First-principles data

Task: estimate the Boltzmann equation in r2SCAN result for Cu2Al2Te3S (space group C2).
Answer: fractional contribution of intermode tunnelling to κ_ph at T = 300 K from the phonon Boltzmann equation in r2SCAN 0.89 %, highest-to-lowest directional ratio of lattice thermal conductivity κ_l at 300 K obtained by solving the BTE with r2SCAN force constants 1.22, minimum principal component of κ_ph(300 K) from the BTE at the r²SCAN level 6.26 W/mK, average frequency-normalised phonon linewidth at 300 K (Boltzmann transport, r2SCAN) 1.91 % and average κ_L at 300 K (BTE, r2SCAN) 6.95 W/mK

Q: What does Boltzmann equation in the hybrid HSE06 give for GaLaTeO6 (space group P-31c) (temperature: 300)?
A: The orientationally averaged κ_ph at T = 300 K from the BTE with HSE06 force constants is 7.18 W/mK, the smallest eigenvalue of κ_lat (HSE06, phonon BTE, T = 300 K) is 6.07 W/mK, the ratio of maximum to minimum directional lattice thermal conductivity at 300 K from the Boltzmann transport equation with HSE06 is 1.28, the avg. phonon linewidth/frequency (300 K, BTE, HSE06) is 1.47 % and the off-diagonal fraction κ_OD/κ_L at 300 K from phonon Boltzmann transport at the HSE06 level is 4.72 %.

Q: What does r2SCAN give for Sc3CuGa3 (space group C2/m)?
A: The ħω_p (r²SCAN) is 2.55 eV, the electrical resistivity of a square nanowire 8 nm wide at 300 K (r2SCAN) is 62.0 μΩ·cm, the phonon-limited electrical resistivity at 77 K from the Ziman formula is 9.08 μΩ·cm, the Drude mean free time of electrons at 300 K from the r2SCAN functional is 12.0 fs, the phonon-limited (1/ρ)(dρ/dT) at T = 300 K from r2SCAN is 0.366 % per K and the resistivity ratio of the least conductive to the most conductive direction at the r2SCAN level is 2.25.

Task: estimate the PBEsol, with HSE06's band energies result for Al2MgGeN4 (space group Pmn21) (carriers: electrons).
Answer: electron mobility along the highest-mobility axis (full matrix elements) 740 cm2/V·s, electron weighted mobility μ_w (mobility × DOS mass^(3/2)) 100 cm2/V·s, electron transport relaxation time τ_e 110 fs, magnitude of the thermoelectric power α for electron doping of 10¹⁸ cm⁻³ within that model 300 μV K⁻¹, acoustic phonon contribution to electron resistivity (to the nearest 5%) 40 % and n-type density-of-states effective mass from HSE06 bands 0.29 m_e

Task: estimate the r2SCAN result for La2CCl (space group R-3m).
Answer: bulk modulus 68 GPa

Task: estimate the r2SCAN+rVV10 result for the (111) surface of MnIr2 (space group Cm).
Answer: E_surf 2.80 J/m²

Task: estimate the r2SCAN result for ZnIr2Li6 (space group R-3m).
Answer: modulus of elasticity in shear 29 GPa and elastic modulus 77 GPa

Task: estimate the r2SCAN, from the optical spectrum result for Ti7TaC8 (space group Fm-3m).
Answer: ω_p,intra 4.50 eV